Simulation summary

Q: What does PBE0-D3(BJ)/SMD//B3LYP-D4 give for peracetic acid-mediated oxidation of the Ge–H bond of Ge(SiH3)3-H (a molecular model of SiGe) in water (3 additional explicit water molecules, 1 M etchant, single-step oxidation) (remark: this method missed its lab check)?
A: The free energy of the pre-reaction complex with respect to the isolated reactants at 25 °C is 24.1 kJ/mol, the Gibbs free energy of the transition state (Ge–O and H–O formation, Ge–H and O–O cleavage) relative to the separated reactants at 25 °C is 97.9 kJ/mol and the G_rel of the product complex (25 °C, reference: infinitely separated reactants) is -329.8 kJ/mol.

Q: What does r2SCAN-D4//ωB97X-D3(BJ) give for the gas-phase dissociation IF4 → IF3 + F (remark: not checked against measurements)?
A: The bond dissociation energy at 0 K is 2.25 eV.

Task: estimate the HSE06 hybrid DFT result for 1T-SnS2 (monolayer, free-standing), defect: N adatom (remark: the same atoms are lower as another defect; such sites, shapes and spins missed their lab check).
Answer: N Bader charge, charge state +1 -1.29 e, spin magnetic moment per supercell, charge state 0 1 Bohr magnetons, d_NN(N–S), q = 0 1.57 Å, perpendicular height of the N atom above the sheet's outermost atomic plane for q = 0 0.41 Å, N Bader charge, charge state 0 -1.23 e and spin magnetic moment per supercell, charge state -1 0.0 Bohr magnetons

Q: What does r2SCAN meta-GGA give for a pair made of O-site C and a H interstitial in baddeleyite-type HfO2 (charge state +3, at the O site coordinated by 3 Hf at 2.04–2.14 Å)?
A: The ⟨q_Bader⟩ over 2 O atoms at 1.9 Å from the defect centre is -1.24 e, the Q_Hf (Bader, single atom at r = 2.4 Å from the defect centre) is 2.57 e, the Q_O (Bader, single atom at r = 2.4 Å from the defect centre) is -1.36 e, the Q_Hf (Bader, single atom at r = 2.5 Å from the defect centre) is 2.62 e, the Q_O (Bader, single atom at r = 2.5 Å from the defect centre) is -1.30 e and the Q_Hf (Bader, single atom at r = 2.6 Å from the defect centre) is 2.60 e.

Task: estimate the HSE06 hybrid DFT result for H_i in the interfacial region of SiO2 on Si(110) (7.5 Å into the Si from interface 2, bonded to 2 Si at charge +1, bonded to 1 Si at charge -1, Fermi level at the VBM of Si, against H2 molecules) (remark: one site in one model; not checked against measurements).
Answer: formation energy (q = +1) 0.87 eV, formation energy (q = 0) 1.84 eV and formation energy (q = -1) 2.44 eV

Q: What does r2SCAN with semicore states give for an O atom (bonded to 1 In and 3 Zn at 1.90 to 2.27 Å) in melt-quenched amorphous InGaZnO4 (quench rate 270 K/ps) (pristine, quenched model 3) (remark: such values missed their lab check; a learned potential made the glass)?
A: The C_Q(¹⁷O) is 1.40 MHz.

Task: estimate the harmonic transition-state theory on RPBE//rev-vdW-DF2 result for the reaction CH3NHCH* → CH3NHC* + H* on Ni(111).
Answer: log10 of the forward rate coefficient in s⁻¹ at 200 °C 13.0, log10 of the forward rate coefficient in s⁻¹ at 300 °C 13.1, log10 of the forward rate coefficient in s⁻¹ at 400 °C 13.1 and log10 of the backward rate constant in site⁻¹ s⁻¹ at 300 °C and unit coverages 4.1

Q: What does HSE06 (partly with r2SCAN force constants) + T-matrix and Boltzmann transport give for a Cu interstitial in MgO (space group Fm-3m) (charge state +1, free-carrier scattering neglected, defect concentration 1 × 10²⁰ cm⁻³) (remark: the same calculation in r2SCAN missed its lab check on dopants that give free carriers; the defect's scattering is probably a little low; may not be converged in the phonon mesh; rough, as an atom is too loosely held to be harmonic)?
A: The suppression of the phonon thermal conductivity at 300 K is 39 % and the added lattice thermal resistivity Δ(1/κ_L) at 300 K is 11 m K/kW.

Q: What does r2SCAN+rVV10 give for SiH3Cl adsorbed on bare Rh(111) (coverage 1.01 per nm², reacted: split into SiCl (on Rh) and 3 × H (on Rh), 3 Si-H bonds opened) (remark: this method missed its lab check)?
A: The reaction energy for chemisorption from the gas, with reaction at the surface (negative = exothermic) is -4.17 eV.

Task: estimate the r2SCAN + spin-orbit coupling result for PdBi (space group P63/mmc) (remark: not checked against measurements).
Answer: Sharvin conductance per unit area through the (0001) plane 0.578 ×10¹⁵ S/m², Sharvin conductance per unit area through the (10-10) plane 0.620 ×10¹⁵ S/m², Sharvin conductance per unit area through the (11-20) plane 0.643 ×10¹⁵ S/m², Sharvin conductance per unit area through the (10-11) plane 0.604 ×10¹⁵ S/m² and ballistic conductance per area, mean over all planes 0.602 ×10¹⁵ S/m²

Q: What does B3LYP-D4/C-PCM give for the 2nd TS of V-O scission in V2O5 wet etching (etchant HCl, water solvent, cluster model VO(OH)2-OVO(OH)2) (3 further explicit waters, etchant at 1 mol/L, its parts already together, a path on which the metal first binds the new group; at this point: V-O breaks)?
A: The internuclear distance of the scissile V–O bond to the leaving group is 2.685 Å and the imag. freq. (abs. value) is 47 cm-1.

Task: estimate the r2SCAN meta-GGA result for an O vacancy with added 2 H near the interface of monoclinic HfO2(001) on amorphous SiO2 (1.5 Å into the monoclinic HfO2 from interface 1) (remark: one site in one model; a metastable level in HSE06; the passivant doesn't stay bonded at the defect; its depth differs with its charge; the same calculation in HSE06 missed its lab check).
Answer: Fermi level above the monoclinic HfO2 VBM at which charge states +3 and +2 have equal formation energy 0.53 eV

Q: What does BEEF-vdW on rescaled rev-vdW-DF2 geometries give for the Ag_Ru defect 3.0 Å below the Ru(10-10) surface (remark: the same calculation in rev-vdW-DF2 missed its lab check on pure metals)?
A: The substitution energy of Ag for Ru relative to bulk Ag and bulk Ru is 1.97 eV and the segregation energy E_seg with respect to the same type of site at a depth of 4.6 Å (negative if this site is favoured) is 0.15 eV.

Task: estimate the LAK on r2SCAN geometries result for an O atom (bonded to 2 In and 1 Ga; 2.76 Å from the defect) at interstitial H (charge +1; as a hydroxyl; nearest metals Zn at 2.2 Å, Ga at 2.5 Å, In at 2.7 Å, In at 2.7 Å and In at 2.7 Å) in amorphous InGaZnO_x (In/Ga/Zn molar ratio 5/1/3) (remark: such values missed their lab check; a learned potential made the glass; the structure isn't a minimum in HSE06).
Answer: C_Q(¹⁷O) 5.05 MHz

Task: estimate the r2SCAN+rVV10 result for the reaction HfCl4 → HfCl3* + Cl* at a full inhibitor layer of bis(dimethylamino)dimethylsilane (bound by SiMe2(NMe2)2 → SiC4H12N* + C2H6N*; 1.1 per nm²) on TiN (100), bare (1.78 nm² supercell).
Answer: Bader charge on the reacting Hf atom in the transition state 2.28 e and Bader charge on the reacting Cl atom in the transition state -0.74 e

Q: What does r2SCAN+rVV10 give for wurtzite-structure AlN with 6.25% cation-site occupancy by zirconium and 2.08% charge-compensating metal-site vacancies (film orientation (0001), -2% biaxial strain, single quasi-random Al44Zr3N48 supercell, mono-domain) (remark: not checked against measurements)?
A: The piezoelectric coefficient e33 is 2.02 C/m2, the piezoelectric coefficient e31 is -0.79 C/m2, the piezoelectric coefficient e15 is -0.44 C/m2 and the substrate-clamped piezoelectric coefficient (e31,f) is -1.46 C/m2.

Q: What does PBEsol on HSE06 geometries give for Cl on O's site in monoclinic ZrO2 (space group P21/c) (charge +2, spin 1/2, on the O site with 3 Zr at a mean 2.09 Å, about C1 symmetry, nucleus: Zr with 6 O at 2.03 to 2.20 Å and 1 Cl at 2.48 Å, 4.2 Å from the atom with the most spin) (remark: this charge is never the stable one; the isotropic part lacks core polarization)?
A: The ⁹¹Zr dipolar hyperfine term T (A∥ = a_iso + 2T) is -0.30 MHz.

Task: estimate the r2SCAN+rVV10 result for the removal of one surface atom as H2O(g) on hydroxylated anatase TiO2(001) with 4.7 singly coordinated OH per nm², after adsorbing 0.8 HF per nm² (1.28 nm² surface cell) (remark: not checked against measurements; a rebuilt layer, which a real surface needn't reach; an upper bound).
Answer: E_removal (easiest site found, any ligands from the surface) 0.89 eV

Task: estimate the PBEsol on r2SCAN geometries result for interstitial O (in the electrode's outer plane that the polarization points away from; nearest its centre are O at 0.0 Å, W at 1.9 Å and W at 2.0 Å) in a stack of W(001)/orthorhombic Hf0.5Zr0.5O2/W(001) stack with 6.0 extra O atoms per nm² (remark: atoms' shifts narrowly missed their lab check; one small model of the interface; the stack has a lower, rebuilt form).
Answer: initial-state O 1s BE with the defect minus that without it, for one atom 3.2 Å from the defect center -0.01 eV, defect-induced initial-state W 4f binding-energy shift averaged over 2 atoms 3.3 Å from the defect center 0.06 eV, defect-induced initial-state W 4f binding-energy shift averaged over 2 atoms 3.6 Å from the defect center (lower-valued of 2 site types at that distance) -0.03 eV, initial-state W 4f core-level shift (CLS) in binding energy due to the defect for a single atom at 3.6 Å from its centre (higher in value of 2 inequivalent sites there) 0.09 eV, initial-state W 4f BE with the defect minus that without it, for one atom 3.7 Å from the defect center 0.05 eV and initial-state W 4f BE with the defect minus that without it, for one atom 3.8 Å from the defect center 0.02 eV

Q: What does transition-state theory on rev-vdW-DF2//r2SCAN+rVV10 give for the etch step HF(g) → F (on 1 Si) + H (on 1 Co and 1 Si) (HF breaking its H-F bond) on clean Si–Co–Si-terminated CoSi2(111) (1.10 nm² surface cell) (remark: not checked against measurements)?
A: The log10 of the gas-surface reaction rate per open site in s⁻¹ at 1 Torr and 25 °C, gas phase as the initial state is 2.5, the log10 of the gas-surface reaction rate per open site in s⁻¹ at 1 Torr and 250 °C, gas phase as the initial state is 2.7, the log10 of the gas-surface reaction rate per open site in s⁻¹ at 1 Torr and 600 °C, gas phase as the initial state is 3.0, the log10 k (k in s⁻¹) at 25 °C, starting from the adsorbed state is 7.8 and the log10 k (k in s⁻¹) at 250 °C, starting from the adsorbed state is 9.4.

Q: What does r2SCAN meta-GGA give for an O atom (neighbours In at 2.07 Å (which has 6 O), In at 2.07 Å (5 O), In at 2.11 Å (6 O)) in a-In-Zn-O (cation ratio In:Zn = 5:1) (pristine, quenched model 1) (remark: not checked against measurements; a learned potential made the glass)?
A: The O 1s BE shift (initial state only) vs. mean O BE of the defect-free film is -0.37 eV.

Q: What does RPBE//rev-vdW-DF2 give for the reaction CH2NH2* → CHNH2* + H* on Co/Si-terminated CoSi(100) (remark: the barrier may be too low, as DFT didn't follow the whole path)?
A: The barrier height from the adsorbed reactant to the transition state is 1.02 eV.

Q: What does r2SCAN ΔSCF on r2SCAN+rVV10 geometries give for a Si atom (in H4NSi3; bonded to H and N, and to 2 Ir of the surface) of reacted trisilylamine (split into H4NSi3 (on Ir and O) and 5 × H (on Ir)) on (111) surface of iridium with 25% of its fcc hollows occupied by oxygen in a 2×2 superstructure (surface coverage 0.98 nm⁻²) (remark: not checked against measurements; other products may be lower)?
A: The Si 2p3/2 XPS chemical shift vs. Si bonded to 3 H and N in the free SiH3(NSi2H6) molecule, corrected by adding the work function of the surface without the adsorbate is -0.91 eV, the initial-state part of the Si 2p3/2 shift (relative to Si bonded to 3 H and N in gaseous SiH3(NSi2H6), after adding the adsorbate-free surface's work function) is 2.16 eV and the final-state (screening) part of the Si 2p3/2 shift (relative to Si bonded to 3 H and N in gaseous SiH3(NSi2H6), after adding the adsorbate-free surface's work function) is -3.07 eV.

Q: What does LC-ωPBE-D3(BJ)/SMD//B3LYP-D4 give for the wet-etch step in which aqueous HF2⁻ breaks the SiH2-Si bond on a Si(100)-like edge of the H-capped Si10 cage (1 M etchant, 3 more waters treated explicitly, associative channel) (remark: this method missed its lab check)?
A: The free energy of the pre-reaction complex with respect to the isolated reactants at 25 °C is 26.2 kJ/mol, the relative Gibbs free energy of TS1 (Si-F bond forming and 2 H transfers, 25 °C, separated reactants set to zero) is 76.7 kJ/mol, the relative Gibbs energy of intermediate 1 (adduct, 25 °C, separated reactants = 0) is 66.2 kJ/mol, the G_rel of intermediate 2 after bond scission and attachment of a new group to the center (25 °C, reference: separated reactants) is 105.8 kJ/mol, the free energy of the H-transfer transition state TS3 relative to the isolated reactants at 25 °C is 97.2 kJ/mol and the G_rel of the product complex (25 °C, reference: infinitely separated reactants) is -29.3 kJ/mol.

Q: What does transition-state theory on rev-vdW-DF2//r2SCAN+rVV10 give for the reaction WF6 → WF5* + F* at a full inhibitor layer of bis(dimethylamino)dimethylsilane (bound by SiMe2(NMe2)2 + H* → SiC4H12N* + C2H7N; 2.1 per nm²), less one molecule per cell, on a-SiO2 with an OH site density of 4.1 sites/nm² (10 Pa gas pressure, 1.45 nm² cell) (remark: not checked against measurements; one patch of a glass that a learned potential made; the reference layer relaxed to a lower form; the slab has a lower form; with estimated vibrations)?
A: The log10[k(400 °C)/s⁻¹] for the adsorbed precursor state reacting is -2.6.

Q: What does PW6B95-D3(BJ)//ωB97X-D3(BJ) give for the gas-phase silylation BBr3 + Si2H6 → BBr2SiH3 + SiH3Br (remark: not checked against measurements)?
A: The enthalpy barrier at 298 K with respect to the free reactants on the singlet potential energy surface is 117.8 kJ/mol.

Task: estimate the r2SCAN+rVV10 result for one H2 molecule in Al2O3 with an amorphous structure (remark: not checked against measurements; a learned potential made the glass).
Answer: energy barrier for permeation from the gas phase to the highest saddle point on the most favourable path through the glass, median across 5 simulation cells 2.03 eV, zero-point-corrected permeation barrier (maximum along the most favorable pathway through the glass, referenced to the isolated gas-phase species, median of 5 simulation cells) 2.25 eV, median E_a for diffusion (highest transition state on the easiest route through the glass vs. the most stable site, n = 5 cells) 1.86 eV and ZPE-corrected diffusion barrier (highest point on the lowest-barrier path through the glass, relative to the most stable site, median of 5 cells) 1.95 eV

Task: estimate the HSE06 hybrid DFT result for oxygen vacancy with incorporated chlorine near the interface of amorphous SiO2 on amorphous InGaZnO4, model 2 (0.5 Å from interface 1 on the amorphous InGaZnO4 side) (remark: one site in one model; includes a wider rearrangement of the stack; a lower structure may be missing; not checked against measurements).
Answer: passivation energy with respect to molecular Cl2 for E_F at midgap of amorphous InGaZnO4 (exothermic < 0) -1.20 eV and reaction energy for passivating the defect with HCl and liberating 1/2 H2, Fermi level at the middle of the amorphous InGaZnO4 band gap (exothermic negative) -0.22 eV

Q: What does HSE06 hybrid DFT give for the near-interfacial N-on-O defect (H added) in Al2O3 (amorphous) on In2O3(001) (bixbyite) (0.1 Å away from interface 1, within the bixbyite In2O3) (remark: one site in one model; a metastable level; the passivant doesn't stay bonded at the defect; includes a wider rearrangement of the stack; this method missed its lab check)?
A: The ε(+4/+3) − E_VBM of bixbyite In2O3 is 1.16 eV, the ε(+3/+2) − E_VBM of bixbyite In2O3 is 1.41 eV and the ε(+2/+1) − E_VBM of bixbyite In2O3 is 1.35 eV.

Q: What does RPBE + a Boltzmann size-effect model give for B19 WIr (single-crystalline, specularity parameter p = 0, average over crystal orientations) (remark: not checked against measurements; its bulk resistivity comes from a calculation that missed its lab check)?
A: The resistivity at 295 K for a film thickness of 5 nm is 20.2 micro-ohm cm, the resistivity at 295 K for a film thickness of 10 nm is 16.1 micro-ohm cm, the resistivity at 295 K for a film thickness of 20 nm is 13.9 micro-ohm cm and the resistivity at 295 K for a film thickness of 50 nm is 12.7 micro-ohm cm.

Task: estimate the r2SCAN meta-GGA result for an In atom (bonded to 5 O; to 6 O without the defect; 2.26 Å from the defect) at an O vacancy (charge 0; the missing O was bonded to 3 In; nearest metals In at 1.5 Å, In at 2.0 Å, In at 2.3 Å, In at 3.4 Å and In at 3.6 Å) in glassy In2O3 (remark: such values missed their lab check, which had only other elements; a learned potential made the glass; it may ionize in a larger cell).
Answer: C_Q(¹¹⁵In) -177 MHz and η_Q 0.73

Q: What does PBEsol + Boltzmann transport with a constant mean free path give for NP-LaPdSn (after r2SCAN structural relaxation, unit cell with b < a < c) (remark: the same calculation in r2SCAN missed its lab check)?
A: The apparent carrier density 1/(e·abs(⟨R_H⟩)) at 295 K is 4.76 ×10²² cm⁻³ and the Hall mobility per nm of mean free path at 295 K is 0.656 cm²/(V s).